Calculated properties

Calculations on triclinic FePtCl₆·6H₂O [P1̄, #2] with r2SCAN+U+rVV10 yield a saturation magnetic polarisation Js of 0.14 T. With DFT (r2SCAN), we obtain for rhombohedral intermetallic YSc₃Pd₈Sn₄ [R3̄m, #166] an imaginary part of the interband dielectric function at 3 eV of 9.8 and an imaginary part of the interband dielectric function at 5 eV of 12.